{"formula": "amorphous HfO2 with 6.7 OH per nm²", "case": "reaction O-H* + HfCpCl3 → O-HfCl3* + CpH (HfCpCl3 = trichloro(cyclopentadienyl)hafnium) at a full inhibitor layer of bis(dimethylamino)dimethylsilane (bound by SiMe2(NMe2)2 + H* → SiC4H12N* + C2H7N; 1.7 per nm²), 1.19 nm² cell, gas at 10 Pa", "xc": "transition-state theory on ωB97M-V//r²SCAN+rVV10", "remark": "not checked against measurements; one patch of a glass that a learned potential made; with estimated vibrations", "log10 of the rate constant from the adsorbed state in s⁻¹ at 250 °C": 0.6}
{"formula": "ZrN", "sg": "Fm-3m", "case": "Li migration by the interstitial mechanism", "xc": "r²SCAN", "net Bader charge of the Li atom in the transition state [e]": 0.78, "magnetic moment of Li at the transition state [Bohr magnetons]": 0.0, "transition-state relaxation volume [Å³]": 10.2, "nearest lithium-nitrogen distance at the transition state [Å]": 1.73, "nearest lithium-zirconium distance at the transition state [Å]": 2.05}
{"formula": "formation of Rh(CH3CH(CH2)CH3)Cl2* and Al(CH3CH(CH2)CH3)2Cl* from RhCl2* and Al(CH3CH(CH2)CH3)3Cl* on the Al/Rh-terminated RhAl(110) slab", "xc": "harmonic transition-state theory on rev-vdW-DF2", "remark": "this method missed its lab check on barriers; a much lower path may exist; further bonds break past the saddle", "log₁₀(k1/s⁻¹), forward step, per site with θ = 1 for each adsorbed reactant, T = 200 °C": -0.1, "log₁₀(k1/s⁻¹), forward step, per site with θ = 1 for each adsorbed reactant, T = 300 °C": 2.2, "log₁₀(k1/s⁻¹), forward step, per site with θ = 1 for each adsorbed reactant, T = 400 °C": 3.9}
{"formula": "clean Cu(111) surface", "case": "one impact of a neutral 75 eV Ar atom, at normal incidence, aiming point 0.1 Å from the highest Cu atom, line of incidence 0.10 Å from surface Cu and 1.36 Å from Cu at a depth of 2.1 Å, substrate at 0 K, when the force on the projectile peaks", "xc": "r²SCAN+rVV10 on r²SCAN geometries", "remark": "not checked against measurements; the pseudopotentials make the closest collision's repulsion too high; one trajectory, not a mean", "potential energy with respect to the substrate at rest and the projectile at infinite separation [eV]": 46.54}
{"formula": "ReCoB", "sg": "Pnma", "case": "r2SCAN structure, axes b < a < c", "xc": "HSE06 + Boltzmann transport with a constant mean free path", "remark": "the same calculation in r2SCAN missed its lab check; a component's sign depends on the scattering that is assumed; so anisotropic that a polycrystal's value can lie far from the mean", "ordinary RH (B ∥ a, B → 0, 295 K) [×10⁻¹⁰ m³/C]": -1.88, "ordinary low-field Hall coefficient RH for B ∥ b at 295 K (negative for electrons) [×10⁻¹⁰ m³/C]": -4.25, "low-field ordinary RH (295 K, H ∥ c) [×10⁻¹⁰ m³/C]": 3.36, "orientationally averaged weak-field ordinary Hall coefficient at 295 K [×10⁻¹⁰ m³/C]": -0.920}
{"formula": "BN", "sg": "F-43m", "case": "Sb on B's site, charge +1, 1 unpaired electron, no free-carrier scattering, 1e20 defects/cm³", "xc": "PBEsol (partly with r²SCAN force constants) + T-matrix and Boltzmann transport", "remark": "the same calculation in r2SCAN missed its lab check on dopants that give free carriers; the defect's scattering is probably a little low; leaves out scattering by the defect's spin or reorientation; from a small supercell, whose images affect the defect strongly", "κL (300 K, boundary MFP 20 nm) [W/(m K)]": 54.5, "κL (300 K, boundary MFP 100 nm) [W/(m K)]": 123, "κL (300 K, boundary MFP 1000 nm) [W/(m K)]": 191}
{"formula": "AlN", "case": "aluminum-on-nitrogen antisite, charge 0, spin 1, about C3v symmetry, nucleus: N with 4 Al at 1.87 to 1.92 Å, 3.17 Å from the atom with the most spin, mean of 6 alike", "xc": "r²SCAN on HSE06 geometries", "remark": "the sign means little, as η is near 1", "CQ(¹⁴N) [MHz]": 0.36}
{"formula": "the aqueous equilibrium [TaO(OH)3(H2O)2] + HF ⇌ [TaF(OH)4(H2O)] + H2O", "xc": "LC-ωPBE-D3(BJ)/SMD//B3LYP-D4 with no outer waters", "remark": "not checked against measurements, and ωB97M-V/SMD's mean absolute error on binding constants is 8.1 log units", "decadic logarithm of Keq at 25 °C": 11.8}
{"formula": "sublimation 1/3 Zn3(C6H12NO)3(Me)3(s) → ZnC7H15NO(g) (C6H12NO has SMILES CC([O-])=NC(C)(C)C)", "case": "molecular crystal, SG P-1, 2 f.u./primitive cell", "xc": "rev-vdW-DF2", "remark": "this method missed its lab check on differences between like compounds; this functional's sublimation energies depend on the pseudopotentials", "static energy of sublimation ΔE_sub, phonons and molecular vibrations excluded [kJ mol⁻¹]": 113.1, "ΔH_sub(298 K) estimated as ΔE_static − 2RT [kJ mol⁻¹]": 108.1}
{"formula": "decomposition of surface-bound O2 to 2 surface-bound oxygen atoms on the Rh(211) facet", "xc": "RPBE//rev-vdW-DF2", "remark": "not checked against measurements", "reaction energy with each species adsorbed separately [eV]": -2.34}
{"formula": "monoclinic ZrO2", "sg": "No. 14", "case": "iron replacing zirconium, lowest-energy structure taken separately for each charge", "xc": "DD-r²SCAN", "remark": "the spin is unsure; not checked against measurements", "relaxation volume of the defect with charge 0 [Å³]": -2.7}
{"formula": "an isolated pair of neutral Tc and Ba atoms", "case": "lowest electronic state found, classical scattering by the repulsive part of the potential, Tc striking Ba at rest, by laboratory energy", "xc": "scalar-relativistic r²SCAN", "remark": "not checked against measurements", "nuclear stopping cross section per target atom at a projectile energy of 171 eV [eV Å²]": 441, "nuclear stopping cross section per target atom at a projectile energy of 514 eV [eV Å²]": 873, "nuclear stopping cross section per target atom at a projectile energy of 1713 eV [eV Å²]": 1640, "nuclear stopping cross section per target atom at a projectile energy of 5139 eV [eV Å²]": 2670}
{"formula": "bare hexagonal La2O3(0001) surface", "case": "surface O atom (bonded to 3 La; level with the surface's top heavy atom; one of 9 alike)", "xc": "PBEsol ΔSCF on r²SCAN+rVV10 geometries", "remark": "its lab check passed, but had no case like this; a little less sure, as it converged slowly", "O 1s core-electron binding energy (CEBE) relative to vacuum after calibration to a single measured line [eV]": 533.37}
{"formula": "Mo", "sg": "No. 229", "case": "(5 4 -1) surface plane, vicinal to (110), no surface reconstruction", "xc": "LDA on rescaled PBEsol geometries", "remark": "not checked against measurements", "workfunction [eV]": 4.67}
{"formula": "P21/c monoclinic phase of HfO2 with Al dopants on 6.25% of cation sites and Ta co-dopants on 6.25%", "case": "in-plane lattice fixed to the polar phase's (001) plane at +2% biaxial strain, most stable orientation of this phase, one Hf28Al2Ta2O64 special quasirandom structure", "xc": "r²SCAN+rVV10", "remark": "not checked against measurements", "shortest axis of the pseudocubic unit cell [Å]": 5.076, "middle pseudocubic lattice parameter [Å]": 5.079, "pseudocubic long-axis length [Å]": 5.338}
{"formula": "LaSi2", "sg": "No. 141", "case": "silicon vacancy", "xc": "r²SCAN", "remark": "not checked against measurements", "saddle-point volume minus initial-state volume for a jump along c [Å³]": -3.6, "Vineyard prefactor of the jump rate, c-axis hop [THz]": 85, "unstable-mode frequency (magnitude) at the saddle point for diffusion along [001] [THz]": 4.7}